HSE06 predicts that orthorhombic As4Au2Ba [Fddd] has a theoretical band gap of 0.6 eV.

r2SCAN predicts that tetragonal MgP4Si2Zn [I-4] has a theoretical band gap of 1.6 eV.